{"compound": "ordered Mg₀.₈Zn₀.₂Se", "space_group": "R-3m", "method": "AM05", "electron effective mass m* [mₑ]": 0.28}